Calculated properties

1. AlIn$_{2}$AsSb$_{2}$ in P3m1, neutral antisite Al on the Sb sublattice ($\mathrm{Al_{Sb}}$) (site 3 of 4), 36-atom simulation cell, with respect to the elemental phases: SCAN+rVV10 (remark: doubtful: it includes the strain energy of another functional's geometry) defect formation energy 2.16 eV
2. AuPtBaAs$_{2}$ in P4/nmm, neutral antisite Pt on the As sublattice ($\mathrm{Pt_{As}}$) (5-fold site), simulation box of 30 atoms: r²SCAN density of states within about 0.4 eV of the Fermi level 0.375 states/eV per atom
3. Al$_{2}$Co$_{2}$Si in P$\bar{3}$m1, Pb-for-Al substitution ($\mathrm{Pb_{Al}}$), 1/12 substitution: r2SCAN+rVV10 density of states within about 0.4 eV of the Fermi level 0.553 states/eV per atom
4. Zr$_{3}$HfN in Pm$\bar{3}$m: PBEsol volume 18.2 Å³/atom
5. ordered CaSe$_{0.25}$Te$_{0.75}$ in Cmmm: r²SCAN lattice constant a 8.879 Å, lattice constant b 12.54 Å, lattice constant c 4.433 Å
6. Hf6PdRhCo2Cu2Al6 in P-6: MACE-MPA-0 (machine-learned potential) bulk modulus 146 GPa
7. In2S in P31m: r²SCAN volume 25.6 Å³/atom
8. NiCu5 in Amm2, (010) surface, 5.0 Å film: r²SCAN work function 4.33 eV
9. AgNaF$_{2}$ in C2/m: r2SCAN+D4 energy of formation -2.03 eV/atom
10. InZr$_{2}$Mg in P4/mmm, Zn-for-Mg substitution ($\mathrm{Zn_{Mg}}$), 1/8 substitution: PET-OMat-S (machine-learned potential) substitution energy -0.33 eV
11. Al$_{2}$AgMgSr in Imm2, neutral vacant Al site ($\mathrm{Va_{Al}}$) (5-fold site), 25-atom simulation cell, with respect to the elemental phases: mBEEF (remark: doubtful: it includes the strain energy of another functional's geometry) defect formation energy 1.11 eV
12. Al$_{2}$La$_{3}$ in P4/mbm, Ca-for-La substitution ($\mathrm{Ca_{La}}$) (6-fold site), 1/18 substitution: SCAN+rVV10 (remark: doubtful: it includes the strain energy of another functional's geometry) substitution energy 0.38 eV
13. WMo3S6Te2 in P-6m2, neutral Mo interstitial, 36-atom cell, from the pure elements: PBEsol (remark: doubtful: it includes the strain energy of another functional's geometry) defect formation energy 2.69 eV
14. Ti$_{2}$HfGeO$_{8}$ in Immm, (010) face, 9.7 Å thick film: HISS (remark: doubtful: it includes the strain energy of another functional's geometry) surface energy 1.23 J/m2
15. Cu$_{5}$Au$_{6}$ in Immm, (001) face, 11.8 Å thick film: r²SCAN surface energy 1.18 J/m2
16. Cu$_{4}$Ni$_{4}$Pt in I4/mmm, (110) face, 10.7 Å thick film: r²SCAN work function 4.86 eV